DFT results

Bi2Se3 (R-3m, #166), decohesion between adjacent (0001) planes, tetradymite structure, cut between atomic planes 2.80 Å apart, with Se outermost on both sides by r²SCAN+rVV10 → rigid decohesion energy at an opening of 1.4 Å 0.144 J/m², rigid decohesion energy at an opening of 1.9 Å 0.187 J/m², rigid decohesion energy at an opening of 2.6 Å 0.226 J/m², rigid decohesion energy at an opening of 3.6 Å 0.254 J/m², energy per unit area to pull the two halves far apart without relaxation 0.291 J/m²
Ir (Fm-3m, #225), cleavage fracture on a (111) plane decorated with Pb_Ir substitutional defects, 3.91 Pb per nm² or 1 per 4 primitive cells of the plane, neutral cell, cut between atomic planes 2.22 Å apart by r²SCAN → rigid decohesion energy at an opening of 0.25 Å 0.434 J/m², rigid decohesion energy at an opening of 0.45 Å 1.060 J/m², rigid decohesion energy at an opening of 0.65 Å 1.685 J/m², rigid decohesion energy at an opening of 0.9 Å 2.343 J/m², rigid decohesion energy at an opening of 1.4 Å 3.196 J/m², rigid decohesion energy at an opening of 2.2 Å 3.752 J/m²
FeAl (Pm-3m, #221), decohesion between adjacent (111) planes, cut between atomic planes 0.82 Å apart, with Fe outermost on one side and Al on the other by r²SCAN (remark: a lower, probably false magnetic state was set aside) → rigid decohesion energy at an opening of 0.15 Å 0.167 J/m², rigid decohesion energy at an opening of 0.3 Å 0.567 J/m², rigid decohesion energy at an opening of 0.45 Å 1.094 J/m², rigid decohesion energy at an opening of 0.6 Å 1.677 J/m², rigid decohesion energy at an opening of 0.65 Å 1.875 J/m², rigid decohesion energy at an opening of 0.8 Å 2.468 J/m²
Cu (Fm-3m, #225), cleavage fracture on a (111) plane decorated with Ru_Cu substitutional defects, 9.04 Ru per nm² or 1 per 2 primitive cells of the plane, neutral cell, cut between atomic planes 2.06 Å apart by r²SCAN → energy per unit area to pull the two halves far apart without relaxation 3.486 J/m²
Rh (Fm-3m, #225), decohesion between adjacent (311) planes, cut between atomic planes 1.15 Å apart by r²SCAN (remark: r2SCAN probably overstates the clean faces' magnetism) → rigid decohesion energy at an opening of 0.15 Å 0.159 J/m², rigid decohesion energy at an opening of 0.3 Å 0.532 J/m², rigid decohesion energy at an opening of 0.45 Å 1.001 J/m², rigid decohesion energy at an opening of 0.54 Å 1.298 J/m², rigid decohesion energy at an opening of 0.6 Å 1.497 J/m², rigid decohesion energy at an opening of 0.8 Å 2.142 J/m²
TaN (P-6m2, #187), decohesion between adjacent (10-11) planes, WC-type structure, cut between atomic planes 1.59 Å apart, with Ta outermost on one side and N on the other by r²SCAN (remark: r2SCAN probably overstates the clean faces' magnetism) → rigid decohesion energy at an opening of 1.05 Å 5.151 J/m², rigid decohesion energy at an opening of 1.4 Å 5.952 J/m², rigid decohesion energy at an opening of 1.9 Å 6.407 J/m², rigid decohesion energy at an opening of 2.6 Å 6.687 J/m², rigid decohesion energy at an opening of 3.6 Å 6.858 J/m², energy per unit area to pull the two halves far apart without relaxation 6.923 J/m²